DFT results

When monoclinic HNaPb [P2₁/m] is calculated with r²SCAN, the avg. 1NN shell distance (Pb site) is 1.932 Å.
We ran PBEsol on monoclinic ordered Ba₀.₃₇₅Sr₀.₆₂₅Pb₂ [Pm] (on the lattice of Ba3Sr5Sn16) (remark: doubtful: the result may have an error that comes from the set-up or the analysis) and found that its avg. 1NN shell distance (Pb site) is 3.319 Å.
We ran r²SCAN on monoclinic CGe₃Pb₂ [Cm] and found that its avg. 1NN shell distance (Pb site) is 2.375 Å.
When monoclinic C₃Pb₂Si₃ [Pm] is calculated with r²SCAN, the avg. 1NN shell distance (Pb site) is 2.543 Å.